Calculated properties

| Formula | Space group | Case | Theory | Result |
|---|---|---|---|---|
| SiH3Br | Cmc21, orthorhombic | - | r2SCAN-L | calculated direct band gap 5.103 eV |
| Cd2SiO4 | Pbam, orthorhombic | - | DFT (PBEsol) | calculated direct band gap 1.011 eV |
| Mg-Co-Ga compound Mg2Co3Ga | R-3m, rhombohedral | - | DFT (PBEsol) | lowest optical-branch frequency at the BZ center (negative for an imaginary mode) 145.7 1/cm |
| Mn-Fe-In compound MnFe5In4 | P4/mmm, tetragonal | - | DFT (PBEsol) | E_form 0.2 eV per atom |
| La-Zn-Ga compound La3Zn2Ga4 | C2/m, monoclinic | - | DFT (PBEsol) | E_form -0.6 eV per atom |
| Mo-Ni compound Mo8Ni | I4/mmm, tetragonal | - | DFT-LDA | D(E) averaged from about 0.2 eV below to about 0.2 eV above E_F 1.115 states/eV per atom |
| HgCd4Se2Te3 | R3m, rhombohedral | - | vdW-DF-C09 | volume 32 A^3/atom |
| B8 BeSe | - | P = 4 GPa | HISS | volume 14 A^3/atom |
| MgCdZn2O4 | Pm | - | MACE-MPA-0 (machine-learned potential) | lowest optical-branch frequency at the BZ center (negative for an imaginary mode) 67.85 1/cm |
| Y-Cu-Zn-In compound YCuZnIn2 | I4mm, tetragonal | - | PET-OMat-S (machine-learned potential) | Hill-averaged shear modulus G_H 26.41 GPa; Young's modulus (Voigt–Reuss–Hill average) 70.45 GPa; single-crystal elastic constant C11 91.55 GPa; single-crystal elastic constant C12 56.86 GPa; single-crystal elastic constant C13 59.30 GPa; single-crystal elastic constant C33 103.8 GPa |
| niobium iron antimonide Nb6FeSb2 | P-62m, hexagonal | fixed Zr6FeSb2 cell | AM05 | D(E) averaged from about 0.2 eV below to about 0.2 eV above E_F 0.943 states/eV per atom |
| N | C2221, orthorhombic | P = 2 GPa | HSE06+D3 | volume 17 A^3/atom |